[PBE0-D3(BJ)//ωB97X-D3(BJ)] vapor-phase silylation Pt(acac)2 + SiH2Cl2 → Pt(SiHCl2)(acac) + Hacac, Hacac: acetylacetone (enol), acac: acetylacetonate (remark: not checked against measurements; an atom bridges the metal and another atom in the product): reaction enthalpy at 298 K = 36.2 kJ/mol
[ωB97M-V//ωB97X-D3(BJ)] ligand redistribution WH(CH3)5(g) + SiH4(g) → WH2(CH3)4(g) + SiH3CH3(g) (remark: not checked against measurements): reaction enthalpy at 298 K = -48.9 kJ/mol, Gibbs energy of reaction at 100 °C and 1 bar = -58.3 kJ/mol, Gibbs energy of reaction at 200 °C and 1 bar = -60.6 kJ/mol, Gibbs energy of reaction at 300 °C and 1 bar = -62.9 kJ/mol, Gibbs energy of reaction at 400 °C and 1 bar = -65.1 kJ/mol
[CCSD(T)//ωB97X-D3(BJ)] homogeneous gas-phase protolytic reaction between Ta(CH3)3Cl2 and HI producing Ta(CH3)3ClI and HCl (remark: the same calculation in ωB97M-V missed its lab check on transition metals' reaction enthalpies): reaction enthalpy at 298 K = 17.2 kJ/mol
[PW6B95-D3(BJ)//ωB97X-D3(BJ)] Ir(Me-amd)(CO)2(g) + Cl(g) → Ir(CH3NC(CH3)NCH2)(CO)2(g) + HCl(g), Me-amd: N,N'-dimethylacetamidinate (remark: the same calculation in ωB97M-V missed its lab check on transition metals' reaction enthalpies): reaction enthalpy at 298 K = -68.7 kJ/mol
[r2SCAN-D4//ωB97X-D3(BJ)] homogeneous gas-phase protolytic reaction between NbCl4I and HI producing NbCl3I2 and HCl (remark: the same calculation in ωB97M-V missed its lab check on transition metals' reaction enthalpies): reaction enthalpy at 298 K = 9.3 kJ/mol
[ωB97M-V//PBE0-D3(BJ)] the gas-phase reaction CH2CHNCCH2 → CH2CNH + C2H2 (remark: not checked against measurements): reaction enthalpy at 298 K = 141.0 kJ/mol
[PW6B95-D3(BJ)//ωB97X-D3(BJ)] gas-phase abstraction MoHCp(CO)3 + CH3 → MoCp(CO)3 + CH4 (remark: the same calculation in ωB97M-V missed its lab check on transition metals' reaction enthalpies): reaction enthalpy at 298 K = -157.9 kJ/mol
[ωB97M-V//ωB97X-D3(BJ)] homogeneous gas-phase protolytic reaction between Pt(CH2CHCH2)2 and CH3CH2OH producing Pt(CH2CHCH2)(CH3CH2O) and CH3CHCH2 (remark: this method missed its lab check on transition metals' reaction enthalpies): reaction enthalpy at 298 K = 69.9 kJ/mol, Gibbs energy of reaction at 100 °C and 1 bar = 61.0 kJ/mol, Gibbs energy of reaction at 200 °C and 1 bar = 59.7 kJ/mol, Gibbs energy of reaction at 300 °C and 1 bar = 58.6 kJ/mol, Gibbs energy of reaction at 400 °C and 1 bar = 57.7 kJ/mol